We ran our DFT code (r2SCAN) on GaAs, doped with 10^19.65 cm⁻³ Be, grown at 850 °C with anion share 0.5 and 10^0 bar of hydrogen (remark: in holes, at the solubility limit) and found that its log₁₀(doping limit/cm⁻³) is 20.64. We ran our DFT code (r2SCAN) on a solid solution of 10 mol% SnSe in SnS, Tl-doped at a level of 10^18.55 cm⁻³, grown under hydrogen (10^−1.5 bar, 400 °C, anion share 1) and thermally annealed at 400 °C (remark: hydrogen from H2 or its compound with the anion, whichever gives it the lower chemical potential; in holes, at the solubility limit) and found that its log₁₀(doping limit/cm⁻³) is 20.22. We ran HSE with 33% exact exchange on Zn-doped CuInSe2 (10^20.3 cm⁻³) grown at 950 °C with an anion share of 0.8 and a Cu share of 1 (remark: in holes, at the solubility limit) and found that its log₁₀(doping limit/cm⁻³) is 20.08. When (Cd, Te) co-doped AlAs–20% InAs (10^19 cm⁻³ Cd, 10^18.7 cm⁻³ Te) grown at 900 °C and anion share 0.85 is calculated with our DFT code (r2SCAN) (remark: in holes, at the solubility limit), the log₁₀(doping limit/cm⁻³) is 19.31. When Si, doped with 10^16.95 cm⁻³ Zn, grown at 900 °C is calculated with our DFT code (r2SCAN) (remark: in holes, at the solubility limit), the log₁₀(doping limit/cm⁻³) is 15.68. We ran HSE06 defect energies in mass action on MoTe2 with 15% MoSe2, doped with 10^19.4 cm⁻³ Nb, grown at 675 °C with anion share 0.1 (remark: in holes, at the solubility limit) and found that its log₁₀(doping limit/cm⁻³) is 20.71. We ran HSE06 defect energies in mass action on aluminum-doped 4H-SiC with a doping concentration of 10^20 cm⁻³, annealed at 1200 °C after growth at 2000 °C, an anion share of 0.5 and a hydrogen pressure of 10^−1 bar (remark: hydrogen from H2 or its compound with the anion, whichever gives it the lower chemical potential; in holes, at the solubility limit) and found that its log₁₀(doping limit/cm⁻³) is 18.90. When a crystal of silicon grown at 1200 °C with indium impurities at a density of 10^17.25 cm⁻³ is calculated with VASP (PBEsol with hybrid band edges) (remark: in holes, at the solubility limit), the log₁₀(doping limit/cm⁻³) is 17.37.